DFT results

When an In atom (bonded to 6 O; 3.96 Å from the defect) at an O vacancy holding one H (charge +1; as H on metal; the missing O was bonded to 1 In, 1 Ga and 1 Zn; nearest metals Ga at 1.8 Å, In at 2.1 Å, Zn at 2.4 Å, In at 3.2 Å and Zn at 3.3 Å) in amorphous oxide with a metal composition of In:Ga:Zn = 4:2:3 is calculated with r2SCAN meta-GGA (remark: such values missed their lab check, which had only other elements; a learned potential made the glass), the indium-115 quadrupolar coupling C_Q is -107 MHz and the ηQ is 0.12.
We ran r2SCAN on HSE06 geometries on an O vacancy next to Al on the Ti site in rutile titanium(IV) oxide (charge +2, spin 1/2, about C1 symmetry, nucleus: Ti with 6 O at 1.80 to 2.20 Å, 2.2 Å from the atom with the most spin) and found that its ⁴⁷Ti quadrupolar coupling constant is 19.4 MHz and its integrated spin magnetization in the atom's Voronoi volume is -0.013 electrons.
We ran rev-vdW-DF2//r2SCAN+rVV10 on the etch step (*O)2SiF2 + CF4(g) → (*O)SiF3 + *OCF3 (CF4 breaking the Si-O back bond; once the site has reacted with 1 HF) on α-cristobalite SiO2(101) with a surface F concentration of 4.9 × 10¹⁴ atoms/cm² (periodic slab with a lateral area of 1.63 nm²) (remark: r2SCAN+rVV10 missed its lab check on barriers) and found that its Ea (from the adsorbed state) is 3.16 eV, its energy of the transition state with respect to the infinitely separated reactants is 2.99 eV, its reverse barrier height is 2.39 eV and its effective activation energy Ea,eff (greatest rise from any state to any later state) is 3.16 eV.
We ran LAK on r2SCAN geometries on an O atom (neighbours Ga at 1.81 Å (which has 3 O), Ga at 1.86 Å (4 O), Zn at 2.13 Å (4 O); 3.41 Å from the defect) at an O vacancy (charge +1; the missing O was bonded to 2 Ga and 1 Zn; nearest metals Ga at 1.8 Å, Ga at 1.8 Å, Zn at 2.1 Å, Zn at 2.9 Å and Zn at 3.6 Å) in low-density amorphous InGaZnO4 (5.24 g/cm³) (remark: a learned potential made the glass; the structure isn't a minimum in HSE06; this form is never the stable one in HSE06) and found that its s-channel spin population in the atom's projector augmented-wave sphere is 0.004 electrons and its atomic p spin population (PAW sphere) is 0.063 electrons.
When the reaction Br* + H* → HBr(g) (recombinative desorption) at the two atoms of one dimer (Si-Br and Si-H) on otherwise H-covered Si(001) with a (2×1) reconstruction (2.36 nm² slab cell) is calculated with transition-state theory on RPBE//r2SCAN+rVV10 (remark: r2SCAN+rVV10 missed its lab check on barriers; a lower path may exist; the products lie above the transition state), the log10 of the rate constant in s⁻¹ at 400 °C is -5.4, the log10 of the rate constant in s⁻¹ at 600 °C is -0.9, the log10 of the rate constant in s⁻¹ at 800 °C is 2.0 and the log10 of the rate constant in s⁻¹ at 1000 °C is 4.0.
We ran RPBE//r2SCAN+rVV10 on the reaction AlCl3(TMEDA)* + 3 H* (on O) → Al vacancy holding 3 H + AlCl3(TMEDA)(g) (TMEDA = tetramethylethylenediamine) at a top Al atom (originally bonded to 3 O) on clean α-Al2O3(0001) (lateral cell area of 1.37 nm²) (remark: not checked against measurements; a state may be metastable) and found that its E_des of the etch product is 0.71 eV.
When an unsupported 6-cation-layer (010) slab cleaved from ferroelectric o-HfO2 (Pca21) (polar axis [001], NH3-covered surfaces (2 NH3/26 Å² each)) is calculated with r2SCAN+rVV10 (remark: not checked against measurements), the mean Bader charge of the cations in cation layer 1, counted inward from the surface and averaged over the two faces is 2.63 e, the mean Bader charge of the cations in cation layer 2, counted inward from the surface and averaged over the two faces is 2.66 e and the mean Bader charge of the cations in cation layer 3, counted inward from the surface and averaged over the two faces is 2.66 e.
When *SiH3N(C(CH3)(NCH3))(CH3) → *SiH2N(C(CH3)(NCH3))(CH3) + *H over Ru(10-11) is calculated with optB88-vdW//rev-vdW-DF2 (remark: the same calculation in rev-vdW-DF2 missed its lab check; it probably has a faster way to split; no saddle, as the path falls straight to the products; a reactant or product has no intact minimum), the highest energy on the proposed pathway, relative to the vapour-phase reactant is -3.68 eV.